Q: What does DFT-HSE06 give for cubic Cs$_{2}$KTlCl$_{6}$ (Fm$\bar{3}$m, #225)?
A: The calculated least direct gap is 3.80 eV, the calculated band gap with spin-orbit coupling is 3.74 eV and the calculated least direct gap with spin-orbit coupling is 3.79 eV.

Task: estimate the DFT-r2SCAN result for orthorhombic Na$_{2}$Sb(SO$_{4}$)F$_{3}$ (Cmce, #64).
Answer: energy above hull 0.0 meV/atom, cohesive energy 4.15 eV/atom, density 3.59 g/cm³ and formation energy with spin-orbit coupling -2.179 eV/atom

Task: estimate the DFT-r2SCAN result for orthorhombic Sc$_{2}$CoB$_{6}$ (Pbam, #55).
Answer: mean Bader basin volume (Sc) 9.1 Å³, mean Bader basin volume (Co) 10.1 Å³ and mean Bader basin volume (B) 8.9 Å³

Task: estimate the r²SCAN+rVV10 result for tetragonal BaSr$_{2}$SnO (P4/mmm, #123).
Answer: elastic constant (C11) 88.6 GPa, elastic constant (C12) 31.9 GPa, elastic constant (C13) 21.1 GPa, elastic constant (C33) 101 GPa, elastic constant (C44) 32.1 GPa and elastic constant (C66) 48.7 GPa